First-principles data

Zn(C2H5)2 on Cl-precovered Ru(0001) (5.9 Cl/nm²), periodic surface cell of 1.02 square nanometres
functional: r²SCAN+rVV10//rev-vdW-DF2
remark: the same calculation in rev-vdW-DF2 missed its lab check on clean surfaces; an adsorbed state may be short-lived; only a state on top of the layer, and a chemisorbed one may have been missed
adsorption energy E_ads (negative = bound): -0.61 eV

zinc-blende GaSb (F-43m), Ti on Ga's site, net spin 1 μB at charge 0 and 2 μB at charge -1
functional: DD-r²SCAN
acceptor level (−/0) above Ev: 0.47 eV
acceptor level (−/0) below Ec: 0.23 eV

HfO2 (001) facet (monoclinic, aminated, bridging NH2 density 3.8 nm⁻², bridging OH density 3.8 nm⁻²) after an areal HF uptake of 5.7 nm⁻², reaction HF(g) → HF(surface, split or whole), in-plane supercell area: 1.05 nm2
functional: HSE06//r²SCAN+rVV10
remark: not checked against measurements; a rebuilt layer, which a real surface needn't reach; the starting surface has a lower form
ΔEr averaged over coverage from 0 to this value: -1.67 eV
ΔEr averaged over the coverage interval starting at 3.8 nm⁻² and ending at this coverage: -0.97 eV

a-Ga-Zn-O (cation ratio Ga:Zn = 1:1), Ga atom (bonded to 4 O; 3.38 Å from the defect) at interstitial H (charge -1; as H on metal; nearest metals Ga at 1.6 Å, Zn at 2.1 Å, Ga at 2.9 Å, Zn at 3.0 Å and Zn at 3.3 Å)
functional: r²SCAN
remark: not checked against measurements; a learned potential made the glass; usually not the lowest form at this charge; without the cell's charged background, about 0.2 eV higher per unit of positive charge; with the core hole its sign may differ
initial-state contribution to the Ga 1s binding energy shift from the average over Ga atoms in the defect-free film: 0.03 eV
initial-state Ga 1s core-level binding energy shift relative to the same atom in the defect-free structure: -0.01 eV

single F adatom on monolayer h-BN
functional: transition-state theory on r²SCAN+rVV10
remark: this method missed its lab check on barriers
per-path rate constant for hopping in the lowest-barrier direction at 25 °C: 14000 s⁻¹
per-path rate constant for hopping in the lowest-barrier direction at 100 °C: 1.1e+06 s⁻¹
per-path rate constant for hopping in the lowest-barrier direction at 250 °C: 1.5e+08 s⁻¹
per-path rate constant for hopping in the lowest-barrier direction at 400 °C: 2.3e+09 s⁻¹

fluorinated rutile SnO2(110), with 9.3 F per nm², ligand transfer F* + Si(CH3)4 → CH3* + SiF(CH3)3, which hands CH3 to a top Sn atom (originally bonded to 5 O and 1 F), 1.29 nm² cell
functional: rev-vdW-DF2//r²SCAN+rVV10
remark: r2SCAN+rVV10 missed its lab check on barriers; a higher saddle may lie on the way; a lower path may exist; sensitive to the slab's thickness; the product has a lower form
overall activation energy with desorption included, taken as the largest climb from any state to a later one: 1.27 eV

clean m-ZrO2(-111), I atom (bonded to Hf, and to Zr of the surface; I-Hf 2.95 Å, I-surface Zr 3.06 Å) of intact adsorbed HfI4, coverage 0.75 × 10¹⁴ cm⁻²
functional: HSE06 ΔSCF on r²SCAN+rVV10 geometries
remark: not checked against measurements
ΔBE(I 3d5/2) vs. I bonded to Hf in HfI4(g): -1.96 eV

rutile titanium(IV) oxide, platinum atom occupying a titanium lattice site, μ_tot(q = 0) = 0 μB, μ_tot(q = -1) = 1 μB
functional: r²SCAN
remark: depends on the cell's size
mass-weighted lattice relaxation ΔQ between the 0 and -1 charge states: 1.17 amu^½ Å
maximum displacement of any atom between the q = 0 and q = -1 geometries: 0.05 Å

Ga2O3 with an amorphous structure, Ga atom (with a share of the trapped electrons; neighbours O at 1.90, 1.93 and 1.97 Å; nearest metal Ga at 2.50 Å; 1.87 Å from the defect) at an O vacancy holding one H (charge -1; as H on metal; the missing O was bonded to 3 Ga; nearest metals Ga at 1.7 Å, Ga at 1.9 Å, Ga at 2.1 Å, Ga at 3.1 Å and Ga at 3.3 Å)
functional: r²SCAN ΔSCF
remark: not checked against measurements; a learned potential made the glass; metals trap two of the electrons; includes a lasting rearrangement of the glass; without the cell's charged background, about 0.2 eV higher per unit of positive charge
core-electron binding energy shift ΔCEBE of Ga 2p from the Ga mean in the defect-free film: -0.24 eV

Co_2 on TiN(111) terminated by a complete O layer in the sites of the next N layer, with one-third of the O atoms carrying H, lowest-energy structure lying parallel to the surface
functional: r²SCAN+rVV10
remark: an idealized termination
minimum Co-Co interatomic distance in the cluster: 2.12 Å
nearest-neighbour distance to surface O: 1.88 Å
overall charge state of the cluster from Bader charge analysis: 0.66 e
cluster-projected net spin moment, Hirshfeld scheme: 4.8 μ_B
metal–support adhesion energy of the whole cluster, with the free cluster held in its adsorbed shape (positive if bound): 2.30 eV

reaction Rh(acac)(cod)* → Rh(cyclo[CH2CH2CHCHCH2CHCHCH])(acac)* + H* on Rh(111) precovered with 5.7 CO per nm², 1.57 nm² cell, acac: acetylacetonate, cod: 1,5-cyclooctadiene
functional: harmonic transition-state theory on optB88-vdW//rev-vdW-DF2
remark: the same calculation in rev-vdW-DF2 missed its lab check on clean surfaces' barriers; may be too fast, as any rise to the separated fragments isn't counted
lg(k_fwd/s⁻¹) at 200 °C: 4.5
lg(k_fwd/s⁻¹) at 300 °C: 6.0
lg(k_fwd/s⁻¹) at 400 °C: 7.0

luzonite Ga3AlAs4 (No. 215), copper atom occupying a gallium lattice site, alloy with an ordered atomic arrangement
functional: HSE
d_min(Cu–As), q = 0: 2.36 Å
displacement of Cu from the lattice site in charge state 0: 0.08 Å
d_min(Cu–As), q = -1: 2.39 Å
displacement of Cu from the lattice site in charge state -1: 0.02 Å
d_min(Cu–As), q = -2: 2.38 Å
displacement of Cu from the lattice site in charge state -2: 0.00 Å

bare Ir(111), band of the symmetric C-H stretch of CH3 bonded to C (one mode per cell) at the reacting site before the step Et* + H* → C2H6 (earlier: C2H6 dissociates at a bond to H), 1.0 nm² cell
functional: rev-vdW-DF2
remark: such values missed their lab check in r2SCAN+rVV10
ω_harm: 2865 1/cm

SiCl2 adsorbed on Si(111)-(1×1)-H with monolayer H termination of the top Si atoms, coverage 0.87 × 10¹⁴ cm⁻², molecular state
functional: r²SCAN+rVV10
Bader net charge on the adsorbed molecule or its fragments: -0.04 e
vacuum level shift ΔE_vac due to adsorption: 0.50 eV

aluminium trifluoride, fluorine recoil atom, α-AlF3 structure, struck atom bonded to 2 Al, 176-atom cell, T = 0 K, recoil about 3° from the reverse of one bond vector, 29° off the nearest bond vector, 57° to the c axis, passing 0.8 Å from the F atom 5.0 Å ahead, one 39.1 eV recoil run
functional: r²SCAN molecular dynamics
PKA kinetic energy at t = 2.82 fs: 34.38 eV
PKA kinetic energy at t = 3.97 fs: 28.48 eV
PKA kinetic energy at t = 6.44 fs: 17.88 eV
PKA kinetic energy at t = 9.54 fs: 14.51 eV
PKA kinetic energy at t = 14.05 fs: 11.26 eV
PKA kinetic energy at t = 20.32 fs: 5.36 eV

MoP (P-6m2), Be migration by the interstitial mechanism
functional: PBEsol on r²SCAN geometries
remark: not checked against measurements
energy barrier for migration parallel to [001]: 1.95 eV
upper bound on the 3D migration barrier: 3.35 eV
dissolution energy of Be at the rate-limiting saddle point (reference: bulk beryllium): 3.23 eV

bixbyite diindium trioxide, selenium atom occupying an oxygen lattice site, spin state with total moment 1 μB for defect charge +3 and 0 μB for defect charge +2, metastable form of the defect at charge +2
functional: DD-r²SCAN
remark: it has rearranged away from the named sites; one charge is never the lowest (negative U); such barriers missed their lab check, and real ones can be far lower
Marcus electron-capture barrier, q = +3: 0.10 eV

aqueous-phase scission of the hafnium–oxygen bond in Hf(OH)F2-OHf(OH)3 (a molecular model for HfO2) by the OH⁻ ion, 3 additional explicit water molecules, 1 M etchant, hydrolysis
functional: B3LYP-D4/C-PCM
remark: this method missed its lab check; the metal has fewer neighbors than in many solids, so may react far more easily than its film; the metal may hold too few waters; ωB97M-V's barriers on metals are below measured ones; forms with a further bridge, which can be much lower, were left out
rise in G at 25 °C evaluated between the same two points as the ωB97M-V barrier: 56.7 kJ mol⁻¹

GaN(000-1) surface with hydrogen adatoms, reaction AlCH3(g) + H* → AlH(CH3)* (insertion in a surface bond) at a surface N atom, three-quarters of the surface atoms H-terminated, A = 1.05 nm² per cell
functional: RPBE//r²SCAN+rVV10
remark: not checked against measurements
forward reaction barrier from the adsorbed state: 0.79 eV
ETS relative to separated reactants: -0.12 eV
activation energy of the reverse reaction: 1.97 eV

antipolar Pbca-Hf0.5Zr0.5O2 with 6.25% of the host cations replaced by lanthanum and 6.25% by phosphorus, relaxed lattice parameters and positions (zero stress), one Hf14Zr14La2P2O64 SQS, no configurational averaging
functional: HSE06 on r²SCAN+rVV10 geometries
remark: not checked against measurements
computed bandgap (counting any defect levels): 5.15 eV

LaF3 (0001) surface, ligand transfer F* + HI → I* + HF, which hands I to a top La atom (originally bonded to 9 F), in-plane supercell area: 1.33 nm2
functional: HSE06-D3(BJ)//r²SCAN+rVV10
remark: not checked against measurements; other bonds change too
reaction energy from the strongest-bound state located to the separated products: 0.59 eV

SiO2 on Si(001) under 1.5% biaxial tension, O atom (bonded to 2 Si at 1.62 to 1.69 Å with an angle of 154°; 2.2 Å from the defect's centre; 1.9 Å into the Si from the interface) at a Si vacancy (charge -1; spin moment 1 μB; 2.1 Å into the Si from the interface) in a stack
functional: HSE06 ΔSCF
remark: atoms' shifts narrowly missed their lab check; one small model of the interface; the mean of any spin-split line; atoms move off their sites
O 1s binding energy shift with respect to the same atom without the defect: -1.06 eV

amorphous InGaZnO4 (cooled at 270 K/ps), metal atom (of those within 4 Å) whose 1s level changes most at interstitial H (charge +1)
functional: HSE06 ΔSCF on r²SCAN geometries
remark: not checked against measurements; a learned potential made the glass; without the cell's charged background, about 0.2 eV higher per unit of positive charge; some sites include a lasting rearrangement of the glass
Ga 2p core-level shift (CLS) averaged over 14 Ga sites and referenced to the mean Ga binding energy in the defect-free film: 0.35 eV
lowest Ga 2p binding energy shift among 14 Ga sites with respect to the Ga average in the defect-free film: -0.12 eV
Ga 2p core-level binding energy shift relative to the Ga average in the defect-free film (maximum over 14 sites where the atom is Ga): 0.65 eV
avg. ΔBE(Ga 2p) (10 sites bonded to 4 O, vs. mean Ga BE of the defect-free film): 0.38 eV
avg. ΔBE(Ga 2p) (4 sites bonded to 5 O, vs. mean Ga BE of the defect-free film): 0.29 eV
Zn 2p core-level shift (CLS) averaged over 13 Zn sites and referenced to the mean Zn binding energy in the defect-free film: 0.45 eV

the (112)[1-10] symmetric tilt grain boundary in C11b WSi2, pulled along its normal at 0 K with the lateral lattice held, 42-site bicrystal 4.5 Å across at its narrowest with boundaries 14 Å apart, 450 eV cutoff
functional: GGA-PBEsol
remark: not checked against measurements; usually a few % past an instability
theoretical tensile strength from the maximum of the normal stress–strain curve: 27.3 GPa

the reaction RuHF4* + H* → RuF4* + H2* on Al/Ru-terminated RuAl(110)
functional: harmonic transition-state theory on RPBE//rev-vdW-DF2
remark: only an estimate, as no saddle converged
200 °C forward rate constant per site at unit coverages, log10(k/s⁻¹): -1.9
300 °C forward rate constant per site at unit coverages, log10(k/s⁻¹): 0.8
400 °C forward rate constant per site at unit coverages, log10(k/s⁻¹): 2.7
log10 of the reverse rate constant in s⁻¹ at 300 °C, per site at unit coverages: -0.4

short-circuited TiN(111)/wz-Al0.67Sc0.33N(0001)/TiN(111) heterostructure with each electrode terminated by its Ti plane, 8 cation planes thick, ordered alloy with zigzag chains of the rarer cation, rock-salt TiN strained to fit the film, single domain, with Ga in place of all the outermost cations at its top interface, polarized away from the top interface, planes counted from the interface that the polarization points away from
functional: r²SCAN+rVV10
remark: not checked against measurements; the electrode is strained by up to 5.6%; an interface reacted
layer-averaged cation Bader charge (cation layer 7): 2.23 e
layer-averaged cation Bader charge (cation layer 8): 1.72 e

pristine Al(111), ordered monolayer of the phosphonic acid C12H24F3O3P (R-PO(OH)2 → RPO3H* + ½ H2, R = 12,12,12-trifluorododecyl), packing density 4.84 molecules/nm², 1 per supercell
functional: rev-vdW-DF2
number of gauche dihedrals in the tail chains: 0 per cell
mean number of adsorbate–substrate bonds: 2 per molecule
average distance from the adsorbate's O to the surface Al atoms it is bonded to: 1.96 Å

reaction Ti(N(CH3)2)2Cl2* → Ti(N(CH3)2)2Cl* + Cl* on Si/Ti-terminated Ti5Si3(0001)
functional: harmonic transition-state theory on rev-vdW-DF2
remark: this method missed its lab check on barriers; the program warned about an electronic state; the barrier may be far too high, as the path may not begin at the reactant's lowest pose; it probably has a faster way to split
lg(k_fwd/s⁻¹) at 200 °C: 8.1
lg(k_fwd/s⁻¹) at 300 °C: 8.9
lg(k_fwd/s⁻¹) at 400 °C: 9.4
log10 of the reverse rate constant in s⁻¹ at 300 °C, per site at unit coverages: -3.8
log10 of the reactive sticking coefficient at 300 °C: 0.0

ferroelectric LiNbO3 (R3c), Pd on Nb's site
functional: DD-RSH-CAM
remark: this charge state isn't settled
d_min(Pd–O), q = +7: 1.86 Å
displacement of Pd from the lattice site in charge state +7: 0.55 Å
d_min(Pd–O), q = +6: 1.85 Å
displacement of Pd from the lattice site in charge state +6: 0.53 Å

gaseous GeCl(OH)2, name: chlorodihydroxogermanium
functional: G0W0@ωB97X-D3(BJ)//ωB97X-D3(BJ)
remark: not checked against measurements
ionisation energy of occupied level 1, counted from the highest, degenerate levels grouped: 9.4 eV
ionisation energy of occupied level 2, counted from the highest, degenerate levels grouped: 11.9 eV
ionisation energy of occupied level 3, counted from the highest, degenerate levels grouped: 12.0 eV
ionisation energy of occupied level 4, counted from the highest, degenerate levels grouped: 12.2 eV
ionisation energy of occupied level 5, counted from the highest, degenerate levels grouped: 12.7 eV
ionisation energy of occupied level 6, counted from the highest, degenerate levels grouped: 12.7 eV

3C-carborundum (No. 216), nickel atom occupying a silicon lattice site, 3C polytype, charge 0, spin 1, about Cs symmetry, nucleus: Ni with 4 C at 1.95 to 1.96 Å, part of the defect and with the most spin
functional: DD-PBE0 on HSE06 geometries
remark: transition-metal guests' couplings missed their lab check; the orbital term is left out, and may be large
⁶¹Ni anisotropic hyperfine interaction constant b (A∥ = a + 2b): 23.9 MHz

surface reaction C2H5* → CH3CH* + H* over η2-CuAl(001) (Al/Cu termination, b < c < a setting)
functional: optB88-vdW//rev-vdW-DF2
remark: not checked against measurements
reaction energy with each species adsorbed separately: 0.44 eV